{"compound": "monoclinic KO3Cl", "system": "(010)-oriented surface, 11.2 Å slab", "method": "PBE+D3", "specific surface energy [J/m^2]": 0.3}